Simulation summary

PBE0-D3(BJ) run on gaseous In(C5Me5) finished: r(In-C) between the central atom and the ligand = 2.586 Å, IAO charge on the central In = 0.34 e, central-atom In charge from Bader charge analysis = 0.50 e
ωB97X-D3(BJ) run on gaseous InMe2(StBu), name: (tert-butanethiolato)dimethylindium finished: In–C distance (center to ligand) = 2.141 Å, d(In–S) = 2.373 Å, C–In–C interatomic angle = 125 degrees, smallest ∠(C–In–S) = 111 degrees, maximum C-In-S angle = 123 degrees
PBE0-D3(BJ) run on gaseous InMe2(NHMe) finished: r(In-C) between the central atom and the ligand = 2.149 Å, r(In-N) between the central atom and the ligand = 2.027 Å, IAO charge on the central In = 0.99 e, central-atom In charge from Bader charge analysis = 1.33 e
PBE0-D3(BJ) run on gaseous InMe(NMe2)2 finished: r(In-C) between the central atom and the ligand = 2.141 Å, r(In-N) between the central atom and the ligand = 2.025 Å, IAO charge on the central In = 1.00 e, central-atom In charge from Bader charge analysis = 1.46 e
ωB97X-D3(BJ) run on transition state for the gas-phase protolysis reaction In(CH3)3 + HCl → In(CH3)2Cl + CH4, singlet path finished: interatomic distance R(In-C) of the cleaving bond = 2.29 Å, Mayer bond order of the breaking In–C bond = 0.70, interatomic distance R(H-Cl) of the cleaving bond = 1.44 Å, Mayer bond order of the breaking H–Cl bond = 0.63, r_In–Cl (forming bond) = 2.76 Å, forming-bond In-Cl Mayer BO = 0.33
ωB97X-D3(BJ) run on protolytic elimination of CH4 from In(CH3)3 + N2H4 to form In(NH2NH)(CH3)2 in the gas phase finished: first reactant's reacting In–C bond length = 2.15 Å, MBO of the reacting In–C bond in reactant 1 = 1.03, first reactant's Hirshfeld charge on indium = 0.60 e, length of the reacting H–N bond in the second reactant = 1.02 Å, Mayer bond order of the second reactant's reacting hydrogen–nitrogen bond = 0.99
PBE0-D3(BJ) run on gaseous InMe3(NMe3) finished: r(In-C) between the central atom and the ligand = 2.180 Å, r(In-N) between the central atom and the ligand = 2.434 Å, IAO charge on the central In = 0.90 e, central-atom In charge from Bader charge analysis = 1.28 e
ωB97X-D3(BJ) run on gaseous InMe2(NCO)⁻, doublet, anion of: (isocyanato)dimethylindium finished: In–C distance (center to ligand) = 2.209 Å, d(In–N) = 2.197 Å, C–In–C interatomic angle = 114 degrees, bond angle ∠(C–In–N) = 102 degrees
ωB97X-D3(BJ) run on gaseous InMe2(acac), name: (acetylacetonato)dimethylindium finished: In–C distance (center to ligand) = 2.130 Å, In–O distance (center to ligand) = 2.162 Å, C–In–C interatomic angle = 140 degrees, bond angle ∠(C–In–O) = 105 degrees, O–In–O interatomic angle = 86 degrees
ωB97X-D3(BJ) run on gaseous InMe(NH3)⁻, doublet, in loosely held pieces, anion of: ammine(methyl)indium (remark: the ion is at best metastable) finished: d(In–C) = 2.297 Å, d(In–N) = 3.284 Å
ωB97X-D3(BJ) run on transition state for the gas-phase protolysis reaction In(CH3)3 + CH3OH → In(CH3O)(CH3)2 + CH4, singlet path finished: interatomic distance R(In-C) of the cleaving bond = 2.42 Å, Mayer bond order of the breaking In–C bond = 0.53, interatomic distance R(H-O) of the cleaving bond = 1.22 Å, Mayer bond order of the breaking H–O bond = 0.46, r_In–O (forming bond) = 2.21 Å, forming-bond In-O Mayer BO = 0.40
ωB97X-D3(BJ) run on gas-phase ligand-exchange reaction In(CH3)3 + AlI3 → In(CH3)2I + Al(CH3)I2 finished: first reactant's reacting In–C bond length = 2.15 Å, MBO of the reacting In–C bond in reactant 1 = 1.03, first reactant's Hirshfeld charge on indium = 0.60 e, length of the reacting Al–I bond in the second reactant = 2.43 Å, Mayer bond order of the second reactant's reacting aluminum–iodine bond = 1.29, Hirshfeld partial charge on the Al atom of the second reactant = 0.35 e
ωB97X-D3(BJ) run on gaseous InMe(NCO)⁺, singlet, cation of: (isocyanato)(methyl)indium finished: In–C distance (center to ligand) = 2.074 Å, d(In–N) = 1.918 Å, bond angle ∠(C–In–N) = 175 degrees
PBE0-D3(BJ) run on gaseous [InMe2(NMe2)]2 finished: r(In-C) between the central atom and the ligand = 2.160 Å, r(In-N) between the central atom and the ligand = 2.244 Å, IAO charge on the central In = 0.95 e, central-atom In charge from Bader charge analysis = 1.38 e, separation of the two central atoms = 3.263 Å
ωB97X-D3(BJ) run on gaseous InMe2(SiMe3)⁻, doublet, anion of: dimethyl(trimethylsilyl)indium finished: In–C distance (center to ligand) = 2.224 Å, d(In–Si) = 2.582 Å, C–In–C interatomic angle = 108 degrees, smallest ∠(C–In–Si) = 110 degrees, maximum C-In-Si angle = 111 degrees
ωB97X-D3(BJ) run on gaseous InMe3(OMe2), name: (dimethyl ether)trimethylindium finished: In–C distance (center to ligand) = 2.161 Å, d(In–O) = 2.407 Å, smallest carbon–indium–carbon angle = 119 degrees, widest C–In–C angle = 120 degrees, smallest ∠(C–In–O) = 94 degrees, maximum C-In-O angle = 95 degrees
PBE0-D3(BJ) run on gaseous In(CH2SiMe3)Cl2 finished: r(In-C) between the central atom and the ligand = 2.124 Å, r(In-Cl) between the central atom and the ligand = 2.326 Å, IAO charge on the central In = 0.98 e, central-atom In charge from Bader charge analysis = 1.45 e
PBE0-D3(BJ) run on gaseous InEt2 finished: r(In-C) between the central atom and the ligand = 2.220 Å, IAO charge on the central In = 0.57 e, central-atom In charge from Bader charge analysis = 0.73 e
PBE0-D3(BJ) run on gaseous InMe3 finished: r(In-C) between the central atom and the ligand = 2.163 Å, IAO charge on the central In = 1.01 e, central-atom In charge from Bader charge analysis = 1.24 e
ωB97X-D3(BJ) run on gaseous InMe(NEt2)⁺, singlet, cation of: (diethylamido)(methyl)indium finished: In–C distance (center to ligand) = 2.071 Å, d(In–N) = 1.936 Å, bond angle ∠(C–In–N) = 180 degrees
ωB97X-D3(BJ) run on gaseous InEtCl, name: chloro(ethyl)indium finished: In–C distance (center to ligand) = 2.227 Å, d(In–Cl) = 2.377 Å, bond angle ∠(C–In–Cl) = 111 degrees
ωB97X-D3(BJ) run on gaseous InMe3(thf), name: trimethyl(tetrahydrofuran)indium finished: In–C distance (center to ligand) = 2.160 Å, d(In–O) = 2.388 Å, smallest carbon–indium–carbon angle = 118 degrees, widest C–In–C angle = 120 degrees, smallest ∠(C–In–O) = 94 degrees, maximum C-In-O angle = 96 degrees
ωB97X-D3(BJ) run on gaseous InMe(OSiH3), name: methyl(siloxo)indium finished: d(In–C) = 2.194 Å, d(In–O) = 2.011 Å, bond angle ∠(C–In–O) = 110 degrees
ωB97X-D3(BJ) run on gaseous InMeF⁺, singlet, cation of: fluoro(methyl)indium finished: d(In–C) = 2.077 Å, d(In–F) = 1.867 Å, bond angle ∠(C–In–F) = 180 degrees